Calculated properties

TiBr3 (R-3) by BEEF-vdW → heat of formation -1.41 eV/atom; vs experiment: formation enthalpy = -546.4 kJ/mol (298 K)